NiMnCl₄ in Fdd2, #43 was studied in DFT-r2SCAN, where its volumetric mass density equals 3.45 g/cm³, its energy relative to competing phases equals 48 meV per atom and its cohesive energy per atom equals 3.48 eV atom⁻¹.
Na₂LaBiTe₄ in C2/m, #12 was studied in r²SCAN+rVV10, where its volumetric mass density equals 5.65 g/cm³, its energy relative to competing phases equals 9 meV per atom and its cohesive energy per atom equals 3.52 eV atom⁻¹.
Within r²SCAN+rVV10, VOF in Pca21 is found to have a volumetric mass density of 4.48 g/cm³, an energy relative to competing phases of 22 meV per atom and a cohesive energy per atom of 5.87 eV atom⁻¹. When VOF (rutile, P42/mnm) is measured, the density is 4.46 g/cm³ (directly observed density).
Within DFT-PBE, tin diselenide (SnSe₂) in Fd3̄m, #227 is found to have a volumetric mass density of 5.43 g/cm³, an energy relative to competing phases of 10 meV per atom and a cohesive energy per atom of 3.14 eV atom⁻¹. In experiments on SnSe2 (P-3m1), the cohesive energy is 3.03 eV per atom (heats of formation). In experiments on SnSe2 (trigonal, P-3m1), the density is 6.01 g/cm³.
Pr₃OsI₃ in P2₁/m, #11 was studied in r²SCAN+rVV10, where its volumetric mass density equals 6.64 g/cm³ and its energy relative to competing phases equals -8 meV per atom.
Within DFT-PBE, CsAuCl₂ in R3̄m, #166 is found to have a volumetric mass density of 4.57 g/cm³, an energy relative to competing phases of 25 meV per atom and a cohesive energy per atom of 2.82 eV atom⁻¹.
G-phase Nb6Fe16Si7 in Fm-3m was studied in DFT-r2SCAN, where its volumetric mass density equals 7.43 g/cm³, its energy relative to competing phases equals 76 meV per atom, its cohesive energy per atom equals 5.34 eV atom⁻¹ and its DOS at EF equals 0.60 per eV per atom.
Within PBE+U, LiMnFeO3 in C222 is found to have a volumetric mass density of 3.77 g/cm³.
Gd₂Pd₂Pt₅ in C2/m, #12 was studied in DFT-r2SCAN, where its volumetric mass density equals 15.47 g/cm³, its energy relative to competing phases equals 13 meV per atom, its cohesive energy per atom equals 5.83 eV atom⁻¹ and its DOS at EF equals 0.48 per eV per atom.
gallium fluoride (GaF₃) in R3̄c, #167 (treated as non-magnetic) was studied in r²SCAN+U, where its volumetric mass density equals 4.57 g/cm³. In experiments on GaF3 (R-3c), the density is 4.47 g/cm³ (298 K).
Within DFT-PBE, CsRbAu₂ in P4/mmm, #123 is found to have a volumetric mass density of 6.48 g/cm³, an energy relative to competing phases of 1 meV per atom and a cohesive energy per atom of 2.19 eV atom⁻¹.
Cu₂SiS₃ in Cmc2₁, #36 was studied in DFT-r2SCAN, where its volumetric mass density equals 3.99 g/cm³, its energy relative to competing phases equals 8 meV per atom and its cohesive energy per atom equals 4.10 eV atom⁻¹. Measurements on it find a density of 3.81 g/cm³ (high-temperature form).
BaSmCuS₃ in Cmcm, #63 was studied in DFT-PBE, where its volumetric mass density equals 5.13 g/cm³.
Within DFT-r2SCAN, CsCl-type FeCo is found to have a volumetric mass density of 8.34 g/cm³, an energy relative to competing phases of -21 meV per atom, a cohesive energy per atom of 4.91 eV atom⁻¹ and a DOS at EF of 0.32 per eV per atom. Experimentally, FeCo (Pm-3m) has a density of 8.2 g/cm³ (wairauite).
TlMnS₂ in C2/m, #12 was studied in DFT-r2SCAN, where its volumetric mass density equals 5.22 g/cm³ and its cohesive energy per atom equals 3.48 eV atom⁻¹.
GdCo₂IrB₂ in Cmmm, #65 was studied in DFT-r2SCAN, where its volumetric mass density equals 11.53 g/cm³, its energy relative to competing phases equals 28 meV per atom, its cohesive energy per atom equals 6.01 eV atom⁻¹ and its DOS at EF equals 0.20 per eV per atom.
LaFeI₅Br in P1, #1 was studied in r²SCAN+U+rVV10, where its volumetric mass density equals 4.75 g/cm³ and its energy relative to competing phases equals 115 meV per atom.
lanthanum oxytelluride (La₂O₂Te) in I4/mmm, #139 was studied in DFT-r2SCAN, where its volumetric mass density equals 6.47 g/cm³, its energy relative to competing phases equals -220 meV per atom and its cohesive energy per atom equals 6.46 eV atom⁻¹.
Ag2TeI4 in P42/mnm was studied in DFT-r2SCAN, where its volumetric mass density equals 4.72 g/cm³, its energy relative to competing phases equals 45 meV per atom and its cohesive energy per atom equals 2.05 eV atom⁻¹.
Within DFT-r2SCAN, La₂SnS₅ in Pbam, #55 is found to have a volumetric mass density of 5.07 g/cm³, an energy relative to competing phases of -13 meV per atom and a cohesive energy per atom of 5.01 eV atom⁻¹.
Within r²SCAN+rVV10, BaGdI5 in C2/c is found to have a volumetric mass density of 4.84 g/cm³, an energy relative to competing phases of 105 meV per atom and a cohesive energy per atom of 3.67 eV atom⁻¹.
Within DFT-PBE, Tm₂Pd₄SnSb in R3̄m, #166 is found to have a volumetric mass density of 10.81 g/cm³, an energy relative to competing phases of 34 meV per atom and a DOS at EF of 0.43 per eV per atom.
Cs2LiOsO6 in Fmm2 was studied in DFT-r2SCAN, where its volumetric mass density equals 5.57 g/cm³ and its cohesive energy per atom equals 4.21 eV atom⁻¹.
Within DFT-r2SCAN, SrNi₂P₄ in Fddd, #70 is found to have a volumetric mass density of 4.68 g/cm³, an energy relative to competing phases of -27 meV per atom, a cohesive energy per atom of 4.25 eV atom⁻¹ and a DOS at EF of 0.34 per eV per atom.
Within DFT-r2SCAN, HfRhGe in P6̄2m, #189 is found to have a volumetric mass density of 12.02 g/cm³, an energy relative to competing phases of 9 meV per atom, a cohesive energy per atom of 6.15 eV atom⁻¹ and a DOS at EF of 0.56 per eV per atom.
GdCrO3 in Cmcm was studied in r²SCAN+U, where its volumetric mass density equals 7.72 g/cm³ and its energy relative to competing phases equals 89 meV per atom. In the lab, GdCrO3 (perovskite, Pnma) shows a density of 7.662 g/cm³ (from unit-cell volume).
Na₂Dy₂O(PO₄)₂ in I4̄2m, #121 was studied in DFT-r2SCAN, where its volumetric mass density equals 5.23 g/cm³ and its energy relative to competing phases equals 131 meV per atom.
RbAsS₂ in R3̄m, #166 was studied in DFT-r2SCAN, where its volumetric mass density equals 3.82 g/cm³, its energy relative to competing phases equals 214 meV per atom and its cohesive energy per atom equals 2.95 eV atom⁻¹.
Within r²SCAN+U, Mn₂Fe₃VO₈ in C2/m, #12 is found to have a volumetric mass density of 3.73 g/cm³.
TaMoCo₃Si in R3m, #160 was studied in DFT-r2SCAN, where its volumetric mass density equals 10.84 g/cm³, its cohesive energy per atom equals 5.70 eV atom⁻¹ and its DOS at EF equals 0.927 per eV per atom.
RbNaCrO₄ in P6₃, #173 was studied in r²SCAN+rVV10, where its volumetric mass density equals 2.97 g/cm³, its energy relative to competing phases equals 49 meV per atom and its cohesive energy per atom equals 4.54 eV atom⁻¹.
Within r²SCAN+U, LiFeF₄ in I4₁md, #109 is found to have a volumetric mass density of 3.58 g/cm³ and an energy relative to competing phases of 2 meV per atom.